First-principles data

AlH₂F(ads) → AlHF(ads) + H(ads) on the Ru(0001) surface was studied in rev-vdW-DF2 (remark: this method puts whole depositions too far uphill), where its surface reaction energy ΔE, each adsorbate in its own cell equals -0.05 eV.
Within optB88-vdW//rev-vdW-DF2, CH₃Cl(ads) → CH₃(ads) + Cl(ads) on the Mo(111) surface (remark: not checked against measurements) is found to have a surface reaction energy ΔE, each adsorbate in its own cell of -2.34 eV.